Calculated properties

Mg6RhAg (I4/mmm), (100) surface, 11.4 Å film
functional: optB86b-vdW
electron work function: 4.0 eV

TaP (I41md), P-site B, 1 out of 18
functional: MACE-MPA-0+D3(BJ) (machine-learned potential)
substitution energy: 1.8 eV

VCo2Ga(110) surface (Fm-3m), slab thickness = 8.0 Å
functional: r²SCAN
remark: doubtful
surface energy γ: 2.5 J/m²

Hg3Mg6SeS5Te3 (P31m)
functional: WC
theoretical VBM–CBM gap: 0.3 eV